First-principles data

the aqueous cleavage of the Sn-O bond of Sn(OH)3-OSn(OH)3 (a cluster model of SnO2) by HF with H3O⁺ (3 further explicit waters, etchant at 1 mol/L, its parts already together, an alternative to the lowest path found, a path on which the metal first binds the new group) was studied in r2SCAN-D4/SMD//B3LYP-D4 (remark: this method missed its lab check; the metal has fewer neighbors than in many solids, so may react far more easily than its film; the metal may hold too few waters; ωB97M-V's barriers on metals are below measured ones; forms with a further bridge, which can be much lower, were left out), where its Gibbs energy of activation at 25 °C taken as the largest increase from the reactants or any preceding minimum equals 44.6 kJ/mol. Within PBE0-D3(BJ)/SMD//B3LYP-D4, the aqueous oxidation of the Si-Si bond of SiH2(SiH3)-SiH3 (a cluster model of silicon) by HO2⁻ (6 further explicit waters, etchant at 1 mol/L, multistep oxidation) (remark: this method missed its lab check) is found to have a Gibbs energy of activation at 25 °C taken as the largest increase from the reactants or any preceding minimum of 53.6 kJ/mol and a common logarithm of the transition-state theory (TST) rate per bond per second in 1 molar etchant at 25 °C of 3.4. Within r2SCAN-D4/SMD//B3LYP-D4, the breaking of the Ge-O bond in a cluster model of SiGe, Ge(SiH₃)₃-OH, on reaction with HCl in the aqueous phase (3 further explicit waters, etchant at 1 mol/L, its parts already together, an alternative to the lowest path found, direct path with no adduct) (remark: this method missed its lab check) is found to have a Gibbs energy of activation at 25 °C taken as the largest increase from the reactants or any preceding minimum of 23.7 kJ/mol. Within ωB97M-V/C-PCM//B3LYP-D4, the Si(NH₂)₃-NH₂ + HF reaction in water (Si–N bond breaking, silicon nitride cluster model) (no further explicit waters, etchant at 1 mol/L, an alternative to the lowest path found, associative path) (remark: this method missed its lab check; ωB97M-V's Si-N barriers are far below those from measured etch rates) is found to have a Gibbs energy of activation at 25 °C taken as the largest increase from the reactants or any preceding minimum of 35.2 kJ/mol.